DFT results

formula & space group & case & method & Seebeck coefficient with 10¹⁹ holes per cm³ at 600 K from the bands alone [μV/K] & conductivity mass with 10¹⁹ holes per cm³ at 600 K [mₑ] & complexity factor with 10¹⁹ holes per cm³ at 600 K & peak power factor with holes at 600 K for 10 fs [μW/(cm K²)] & peak power factor with holes at 600 K for 10 fs along the best axis [μW/(cm K²)] & ratio of the best axis's peak power factor with holes at 600 K to the worst axis's at that doping \\
\hline
orthorhombic Sb$_2$Te$_3$ & No. 62 & temperature: 600, bands: hse06, doping: 19 & Boltzmann transport at a constant relaxation time (r2SCAN's bands fitted to HSE06's, with spin-orbit coupling) & 291 & 0.35 & 1.6 & 13.2 & 17.2 & 1.5 \\
tetragonal Tl$_2$Ga$_4$Te$_9$ (thallium gallium telluride) & No. 83 & temperature: 600, bands: hse06, doping: 19 & Boltzmann transport at a constant relaxation time (r2SCAN's bands fitted to HSE06's, with spin-orbit coupling) & 511 & 2.31 & 1.2 & 17.7 & 19.4 & 1.4 \\